First-principles data

* Ti$_3$Sn$_{12}$OsO$_{32}$ (space group Fmmm, #69): r2SCANh formation energy -2.07 eV per atom